Mg2CdHgTe4 (Pm), neutral missing magnesium atom (v_Mg) (site 2 of 2), 32-atom supercell, referenced to the pure elements by MS2 (remark: doubtful: it includes the strain energy of another functional's geometry) => E_form 4.00 eV
NbMoAl6 (P4/mmm), neutral O interstitial, 32-atom cell, from the pure elements by GGA-PBE => E_form -1.56 eV
Ga2Al2P3As (Pmm2), neutral missing aluminum atom (v_Al), 32-atom supercell, referenced to the pure elements by PBE+D3(BJ) (remark: doubtful: it includes the strain energy of another functional's geometry) => E_form 4.84 eV
GaAl5Sb6 (Pm), neutral Al vacancy (site 4 of 5), 24-atom cell, from the pure elements by PBE+D3 (remark: doubtful: it includes the strain energy of another functional's geometry) => E_form 2.24 eV
ScNbSi4 (I4/mmm), neutral Sc vacancy, 24-atom cell, from the pure elements by PET-OMat-S (machine-learned potential) => E_form 3.09 eV
Ge2Si3 (Cm), neutral missing germanium atom (v_Ge) (next to 1 Ge and 3 Si), 30-atom host supercell, Si-rich regime by GGA-PBE (remark: doubtful: it includes the strain energy of another functional's geometry) => E_form 2.01 eV
platinum(IV) selenide (PtSe2), neutral missing selenium atom (v_Se) in a sheet, 36-atom host supercell, Pt-rich regime by PET-OMat-S (machine-learned potential) => E_form 1.22 eV
tetragonal zirconium(IV) oxide, neutral missing oxygen atom (v_O), 24-atom host supercell, Zr-rich regime by PET-OMat-S (machine-learned potential) => E_form 0.77 eV
Si6C5Ge (P1), neutral carbon-on-silicon antisite defect (C_Si) (site 3 of 6), 36-atom supercell, referenced to the pure elements by PET-OMat-S (machine-learned potential) => E_form 3.14 eV
Ti2NbCN2 (P3m1), neutral missing titanium atom (v_Ti) (next to 6 N), 24-atom supercell, referenced to the pure elements by GGA-PBE (remark: doubtful: it includes the strain energy of another functional's geometry) => E_form 3.54 eV
Zn4GeSiO8 (I-4), neutral interstitial zinc (Zn_i), 28-atom supercell, referenced to the pure elements by GGA-PBEsol => E_form 3.11 eV
ScGaAlN3 (Imm2), neutral missing nitrogen atom (v_N) (site 2 of 3), 30-atom supercell, referenced to the pure elements by GGA-PBE => E_form 3.17 eV